Computed values

PBEsol at r²SCAN's lattice predicts that F on Te's site next to a vacancy of Cd in zinc-blende CdTe (space group F-43m) (charge -1, Cs symmetry) has a F–Cd separation averaged over 2 neighbours of the defect's fluorine atom (64-site supercell, single-k-point sampling) of 2.213 Å.